{"formula": "orthorhombic Nb3W6TaMo2", "sg": "Immm", "xc": "PET-OMat-S (machine-learned potential)", "compression modulus [GPa]": 248}
{"formula": "orthorhombic Rb2TlBr3 (001) surface", "sg": "Immm", "case": "14.3 Å thick", "xc": "DFT-PBEsol", "electron affinity [eV]": 1.26}
{"formula": "monoclinic Ni3AgSn2Bi (010) surface", "sg": "Cm", "case": "10.4 Å thick", "xc": "HISS", "remark": "doubtful: it includes the strain energy of another functional's geometry", "E_surf [J/m^2]": 0.99}
{"formula": "monoclinic Ta2VO6", "sg": "C2/m", "case": "neutral missing oxygen atom (next to 1 Ta), 36 atoms/cell", "xc": "PBEsol+DMFT", "maximum dynamically screened moment of a d shell in the paramagnetic state [μ_B]": 3.030, "highest instantaneous on-site magnetic moment of the d electrons [μ_B]": 3.117}
{"formula": "Y3Si", "sg": "Pnma", "case": "(010) surface, 4.5 Å film", "xc": "DFT-PBEsol", "E_surf [J/m^2]": 1.25}
{"formula": "monoclinic Ga4Al2N5P", "sg": "Cm", "case": "neutral gallium-on-aluminum antisite (next to 4 N), pure-element reservoirs, 36-atom supercell", "xc": "DFT-r2SCAN", "defect formation energy [eV]": 1.73}
{"formula": "tetragonal Pd3Al (101) surface", "sg": "I4/mcm", "case": "4.4 Å thick", "xc": "HISS", "work function φ [eV]": 4.98}
{"formula": "tetragonal In4GaAs4Sb (100) surface", "sg": "I-4m2", "case": "6.5 Å thick", "xc": "DFT-PBEsol", "remark": "doubtful", "work function φ [eV]": 4.60}
{"formula": "trigonal ordered Ge0.6875Si0.3125", "sg": "P3m1", "case": "neutral missing germanium atom (site 11 of 11), 48 atoms/cell", "xc": "DFT-PBEsol", "computed E_LUMO − E_HOMO [eV]": 0.000}
{"formula": "MgAu2Ga", "sg": "P63/mmc", "xc": "DFT-r2SCAN", "formation energy from the elements [eV/atom]": -0.45}
{"formula": "Ag3CuIn", "sg": "Pnma", "case": "(100) surface, 10.5 Å film", "xc": "DFT-HSE06", "remark": "doubtful: it includes the strain energy of another functional's geometry", "E_surf [J/m^2]": 0.98}
{"formula": "hexagonal Nb2PtAl3", "sg": "P63/mmc", "xc": "DFT-r2SCAN", "formation energy from the elements [eV/atom]": -0.77}
{"formula": "tetragonal CaRhGe3", "sg": "I4mm", "case": "cadmium dopant on a calcium site, 1/5 substitution", "xc": "DFT-PBEsol", "substitutional energy [eV]": 2.87}
{"formula": "CaSnHgO2Cl2", "sg": "Cm", "xc": "DFT-r2SCAN", "cell volume per atom [Å^3/atom]": 20.4}
{"formula": "orthorhombic Nb2VW9", "sg": "Immm", "xc": "DFT-PBEsol", "shear sound speed (polycrystalline) [km/s]": 2.798, "Debye temperature from elastic constants [K]": 371.7}
{"formula": "monoclinic Co3PtPd2 (100) surface", "sg": "C2/m", "case": "10.9 Å thick", "xc": "DFT-PBEsol", "magnetic moment per atom [μB/atom]": 1.10}
{"formula": "Ba2SiTeS3", "sg": "Cc", "xc": "DFT-PBEsol", "cell volume per atom [Å^3/atom]": 29.1}
{"formula": "monoclinic Sc2Au6In (010) surface", "sg": "C2/m", "case": "15.0 Å thick", "xc": "DFT-r2SCAN", "average nearest-neighbour interatomic distance [Å]": 2.877, "extent of the slab's atomic coordinates along the surface normal [Å]": 12.80, "min. internuclear distance [Å]": 2.856}
{"formula": "monoclinic Sc3Se2S2 (110) surface", "sg": "C2/m", "case": "7.0 Å thick", "xc": "rev-vdW-DF2", "computed band-gap energy [eV]": 0.00}
{"formula": "hexagonal CaCu2Si (10-10) surface", "sg": "P63/mmc", "case": "10.5 Å thick", "xc": "DFT-r2SCAN", "average nearest-neighbour interatomic distance [Å]": 2.492, "extent of the slab's atomic coordinates along the surface normal [Å]": 9.110, "min. internuclear distance [Å]": 2.321}
{"formula": "cubic Mg2LaAg", "sg": "F-43m", "xc": "DFT (LDA)", "density of states N(E) averaged over approximately E_F ± 0.4 eV [states/eV per atom]": 0.613}
{"formula": "tetragonal RbKMgH4", "sg": "I4mm", "xc": "DFT-r2SCAN", "electron effective mass m* [m₀]": 0.47}
{"formula": "rhombohedral Nb3V3Pt2", "sg": "R32", "xc": "DFT-PBEsol", "density of states N(E) averaged over approximately E_F ± 0.2 eV [states/eV per atom]": 1.434, "Hill shear modulus [GPa]": 91.74, "modulus of elasticity (Hill average) [GPa]": 242.5, "elastic stiffness c11 [GPa]": 344.8, "elastic stiffness c12 [GPa]": 159.6, "elastic stiffness c13 [GPa]": 179.3}
{"formula": "AgInBi", "sg": "F-43m", "case": "(110) surface, 4.8 Å film", "xc": "DFT-PBEsol", "E_surf [J/m^2]": 0.50}
{"formula": "rhombohedral B2CV6", "sg": "R-3", "xc": "DFT (LDA)", "remark": "doubtful: it includes the strain energy of another functional's geometry", "alloy formation enthalpy from the P-3m1 parent compounds CV2 and BV2 [meV per atom]": 4.251}
{"formula": "monoclinic CsPdBr3 (010) surface", "sg": "C2/m", "case": "5.4 Å thick", "xc": "HSE12+SOC", "computed lowest direct band-gap energy E_dir [eV]": 3.502}
{"formula": "tetragonal KRb3Cl8F4", "sg": "I4/mmm", "xc": "DFT-HSE06", "computed band-gap energy [eV]": 4.25}
{"formula": "monoclinic Ca2Cr3O8 (110) surface", "sg": "C2/m", "case": "10.2 Å thick", "xc": "DFT-r2SCAN", "ionization potential [eV]": 4.67}
{"formula": "TiCu2Al", "sg": "Fm-3m", "case": "Ni substituting for Cu, 1 in 16", "xc": "DFT-PBEsol", "density of states N(E) averaged over approximately E_F ± 0.4 eV [states/eV per atom]": 0.429}
{"formula": "tetragonal Ru3Pt5", "sg": "P4/mmm", "case": "silver dopant on a ruthenium site (site 2 of 2), 16.7% Ag-doped", "xc": "rMS-RPBEl", "density of states N(E) averaged over approximately E_F ± 0.4 eV [states/eV per atom]": 1.237}
{"formula": "rhombohedral GaAl4AsSb4 (11-20) surface", "sg": "R3m", "case": "4.3 Å thick", "xc": "vdW-DF-cx", "electron affinity [eV]": 3.78}
{"formula": "tetragonal Zr3Fe (110) surface", "sg": "P4/mmm", "case": "6.8 Å thick", "xc": "DFT-r2SCAN", "remark": "doubtful", "work function φ [eV]": 3.87}